CaRu4Sn6 (No. 121); PET-OMAD-S (machine-learned potential); GH 62.92 GPa; Hill-averaged Young's modulus 160.8 GPa; elastic tensor component C11 207.8 GPa; elastic tensor component C12 61.38 GPa; elastic tensor component C13 87.49 GPa; elastic tensor component C33 199.5 GPa
Zn2STe (I-42d); SG4; GH 27.53 GPa; Hill-averaged Young's modulus 72.01 GPa; elastic tensor component C11 85.67 GPa; elastic tensor component C12 50.00 GPa; elastic tensor component C13 51.50 GPa; elastic tensor component C33 84.94 GPa
ordered IrAsTe0.25Se0.75 (No. 146); MACE-MPA-0 (machine-learned potential); GH 89.76 GPa; Hill-averaged Young's modulus 226.3 GPa; Γ-point frequency of the computational cell's topmost phonon branch 256.4 cm⁻¹; IrAsTe–IrAsSe mixing energy (P213 endmembers as reference) 14.10 meV per atom; isotropic Poisson ratio (VRH) 0.261; polycrystalline longitudinal sound velocity 5.107 km s⁻¹
Ga4Al3P7 (No. 119); PET-OMat-S (machine-learned potential); GH 48.68 GPa; Hill-averaged Young's modulus 120.8 GPa; elastic tensor component C11 151.4 GPa; elastic tensor component C12 26.99 GPa; elastic tensor component C13 55.01 GPa; elastic tensor component C33 122.8 GPa
Nb2PtGa3 (No. 194); PET-MAD-S 1.6 (machine-learned potential); GH 79.32 GPa; Hill-averaged Young's modulus 205.1 GPa; elastic tensor component C11 262.3 GPa; elastic tensor component C12 99.81 GPa; elastic tensor component C13 103.9 GPa; elastic tensor component C33 362.5 GPa
Fe2CoNi (No. 160); EAM (force field) (remark: doubtful: the cell is unstable against strain in DFT); GH 45.08 GPa; Hill-averaged Young's modulus 122.1 GPa; elastic tensor component C11 249.9 GPa; elastic tensor component C12 103.0 GPa; elastic tensor component C13 69.85 GPa; elastic tensor component C33 270.1 GPa
Na3Ba3SbBi2 (No. 189); r2SCAN meta-GGA; GH 18.54 GPa; Hill-averaged Young's modulus 45.07 GPa; elastic tensor component C11 44.91 GPa; elastic tensor component C12 13.72 GPa; elastic tensor component C13 16.50 GPa; elastic tensor component C33 56.19 GPa
wolframite-type GaNbO4; r2SCAN meta-GGA; GH 83.55 GPa; Hill-averaged Young's modulus 222.0 GPa; isotropic Poisson ratio (VRH) 0.329; polycrystalline longitudinal sound velocity 7.451 km s⁻¹; S-wave velocity of the polycrystalline material 3.765 km s⁻¹; Debye characteristic temperature from elastic data 571.3 K
Ca2HgBr6 (No. 12); MACE-MPA-0+D3(BJ) (machine-learned potential); GH 8.38 GPa; Hill-averaged Young's modulus 21.77 GPa; isotropic Poisson ratio (VRH) 0.299
AgZn2GaS2Se2 (No. 8); SevenNet-0 (machine-learned potential); GH 17.86 GPa; Hill-averaged Young's modulus 48.30 GPa; isotropic Poisson ratio (VRH) 0.352; polycrystalline longitudinal sound velocity 4.048 km s⁻¹; S-wave velocity of the polycrystalline material 1.934 km s⁻¹; Debye characteristic temperature from elastic data 227.5 K
CuAg3Bi2O8 (No. 2); SevenNet-0 (machine-learned potential); GH 34.99 GPa; Hill-averaged Young's modulus 94.46 GPa; Γ-point frequency of the computational cell's topmost phonon branch 504.4 cm⁻¹; Cu2BiO4–Ag2BiO4 mixing energy (I41/a endmembers as reference) 12.04 meV per atom; isotropic Poisson ratio (VRH) 0.350; polycrystalline longitudinal sound velocity 4.248 km s⁻¹
BaNiAuP (P4/nmm); PET-OMat-S (machine-learned potential); GH 24.76 GPa; Hill-averaged Young's modulus 65.66 GPa; elastic tensor component C11 117.7 GPa; elastic tensor component C12 36.27 GPa; elastic tensor component C13 43.11 GPa; elastic tensor component C33 88.66 GPa
BiSb5Se4S2Te3 (No. 1); PET-OMat-S+D3(BJ) (machine-learned potential); GH 17.19 GPa; Hill-averaged Young's modulus 44.09 GPa; Γ-point frequency of the computational cell's topmost phonon branch 218.3 cm⁻¹; Bi6Se4S2Te3–Sb6Se4S2Te3 mixing energy (P-1 endmembers as reference) -0.089 meV per atom; isotropic Poisson ratio (VRH) 0.282
Mg2AgGaSe3S (No. 8); SevenNet-l3i5 (machine-learned potential); GH 16.11 GPa; Hill-averaged Young's modulus 43.47 GPa; Γ-point frequency of the computational cell's topmost phonon branch 318.1 cm⁻¹; Mg2AgGaS4–Mg2AgGaSe4 mixing energy (I-42m endmembers as reference) 2.637 meV per atom; isotropic Poisson ratio (VRH) 0.349; polycrystalline longitudinal sound velocity 4.147 km s⁻¹
Al3Ga2N3As2 (No. 5); PET-OMat-S+D3(BJ) (machine-learned potential); GH 71.96 GPa; Hill-averaged Young's modulus 179.7 GPa; Γ-point frequency of the computational cell's topmost phonon branch 639.4 cm⁻¹; Ga5N3As2–Al5N3As2 mixing energy (C2 endmembers as reference) 36.60 meV per atom; isotropic Poisson ratio (VRH) 0.248; empirical-model Hv 10.87 GPa
LiScPdSn (No. 216); PET-OMAD-S (machine-learned potential); GH 44.36 GPa; Hill-averaged Young's modulus 114.9 GPa; elastic tensor component C11 120.5 GPa; elastic tensor component C12 79.64 GPa; elastic tensor component C44 73.98 GPa; isotropic Poisson ratio (VRH) 0.295